[MACE-MPA-0 (machine-learned potential)] Zn3CdAs4O14 (space group No. 1): heat of formation = -1.4 eV atom⁻¹
[HSE06] La2YIn3S6 (space group No. 12): heat of formation = -1.6 eV atom⁻¹
[PBEsol] YSc3Pt4Ag4 (space group No. 8): heat of formation = -0.8 eV atom⁻¹
[SevenNet-0 (machine-learned potential)] Fe4Pd3Ni (space group No. 12): heat of formation = 0.0 eV atom⁻¹
[PBEsol] MgCd3Hg3S7 (space group No. 8): heat of formation = -0.6 eV atom⁻¹
[LDA] Cu2RuBr6 (space group No. 148) (remark: doubtful): heat of formation = -0.6 eV atom⁻¹
[PBEsol] FrNa2Cu3P2 (space group No. 166): heat of formation = -0.3 eV atom⁻¹
[HSE06] LuScMn2Ru2Si4 (space group No. 21): heat of formation = -0.7 eV atom⁻¹
[r²SCAN] Sc5GeTe5 (space group C2/m): heat of formation = -1.4 eV atom⁻¹
[mBEEF] V3Mo2Sn (space group Cmmm) (remark: doubtful: it includes the strain energy of another functional's geometry): heat of formation = -0.1 eV atom⁻¹
[GAM] BaNiGa3 (space group I4mm) (remark: doubtful: it includes the strain energy of another functional's geometry): heat of formation = -0.2 eV atom⁻¹
[MS-PBEl] Rh2PdAl3 (space group No. 123): heat of formation = -1.1 eV atom⁻¹